SevenNet-0 (machine-learned potential) run on SnAu3MnMg (R3m) (remark: not the ground state; doubtful: the cell and its end members may not have kept one structure) finished: alloy formation enthalpy from the F-43m parent compounds MgMn4Sn and MgAu4Sn = -59.03 meV/atom